{"compound": "LaRh2SnP", "space_group": "#129", "method": "DFT-r2SCAN", "volume-normalized absorption cross section of a small nanosphere in water (400–700 nm) [μm²/μm³]": 17, "volume-normalized absorption cross section of a small nanosphere in water (700–1350 nm) [μm²/μm³]": 6.8}
{"compound": "Nb3CrGa2C2", "space_group": "#156", "method": "DFT-r2SCAN", "volume-normalized absorption cross section of a small nanosphere in water (400–700 nm) [μm²/μm³]": 11, "volume-normalized absorption cross section of a small nanosphere in water (700–1350 nm) [μm²/μm³]": 4.9}
{"compound": "Mg6Rh5Cu", "space_group": "#71", "method": "DFT-r2SCAN", "volume-normalized absorption cross section of a small nanosphere in water (400–700 nm) [μm²/μm³]": 23, "volume-normalized absorption cross section of a small nanosphere in water (700–1350 nm) [μm²/μm³]": 5.7}
{"compound": "BaAgN", "space_group": "#12", "method": "r²SCAN+rVV10", "volume-normalized absorption cross section of a small nanosphere in water (400–700 nm) [μm²/μm³]": 33, "volume-normalized absorption cross section of a small nanosphere in water (700–1350 nm) [μm²/μm³]": 11}
{"compound": "La2YTe4", "space_group": "#122", "method": "r²SCAN+rVV10", "volume-normalized absorption cross section of a small nanosphere in water (400–700 nm) [μm²/μm³]": 5.8, "volume-normalized absorption cross section of a small nanosphere in water (700–1350 nm) [μm²/μm³]": 5.7}
{"compound": "Y4SbPSe2", "space_group": "P2/m", "method": "r²SCAN+rVV10", "volume-normalized absorption cross section of a small nanosphere in water (400–700 nm) [μm²/μm³]": 12, "volume-normalized absorption cross section of a small nanosphere in water (700–1350 nm) [μm²/μm³]": 20}
{"compound": "ScPd5Si", "space_group": "#123", "method": "DFT-r2SCAN", "volume-normalized absorption cross section of a small nanosphere in water (400–700 nm) [μm²/μm³]": 11, "volume-normalized absorption cross section of a small nanosphere in water (700–1350 nm) [μm²/μm³]": 3.1}
{"compound": "Sm2ReC2", "space_group": "Pnma", "method": "DFT-r2SCAN", "volume-normalized absorption cross section of a small nanosphere in water (400–700 nm) [μm²/μm³]": 17, "volume-normalized absorption cross section of a small nanosphere in water (700–1350 nm) [μm²/μm³]": 6.4}
{"compound": "ScCu4Ga", "space_group": "#216", "method": "DFT-r2SCAN", "volume-normalized absorption cross section of a small nanosphere in water (400–700 nm) [μm²/μm³]": 13, "volume-normalized absorption cross section of a small nanosphere in water (700–1350 nm) [μm²/μm³]": 1.4}
{"compound": "CuAu2Zn", "space_group": "#123", "method": "DFT-r2SCAN", "volume-normalized absorption cross section of a small nanosphere in water (400–700 nm) [μm²/μm³]": 25, "volume-normalized absorption cross section of a small nanosphere in water (700–1350 nm) [μm²/μm³]": 1.2}
{"compound": "La2PtGa10", "space_group": "#139", "method": "DFT-r2SCAN", "volume-normalized absorption cross section of a small nanosphere in water (400–700 nm) [μm²/μm³]": 11, "volume-normalized absorption cross section of a small nanosphere in water (700–1350 nm) [μm²/μm³]": 3.8}
{"compound": "Hf2GaN", "space_group": "#160", "method": "DFT-r2SCAN", "volume-normalized absorption cross section of a small nanosphere in water (400–700 nm) [μm²/μm³]": 14, "volume-normalized absorption cross section of a small nanosphere in water (700–1350 nm) [μm²/μm³]": 5.4}
{"compound": "Hf3FeRu4", "space_group": "P4/mmm", "method": "DFT-r2SCAN", "volume-normalized absorption cross section of a small nanosphere in water (400–700 nm) [μm²/μm³]": 9.7, "volume-normalized absorption cross section of a small nanosphere in water (700–1350 nm) [μm²/μm³]": 4.1}
{"compound": "CaCu6Al5", "space_group": "#70", "method": "DFT-r2SCAN", "volume-normalized absorption cross section of a small nanosphere in water (400–700 nm) [μm²/μm³]": 13, "volume-normalized absorption cross section of a small nanosphere in water (700–1350 nm) [μm²/μm³]": 4.2}
{"compound": "CoPd6Cu", "space_group": "#123", "method": "DFT-r2SCAN", "volume-normalized absorption cross section of a small nanosphere in water (400–700 nm) [μm²/μm³]": 15, "volume-normalized absorption cross section of a small nanosphere in water (700–1350 nm) [μm²/μm³]": 3.2}
{"compound": "Sr3Mg2Zn7", "space_group": "#166", "method": "DFT-r2SCAN", "volume-normalized absorption cross section of a small nanosphere in water (400–700 nm) [μm²/μm³]": 25, "volume-normalized absorption cross section of a small nanosphere in water (700–1350 nm) [μm²/μm³]": 2.9}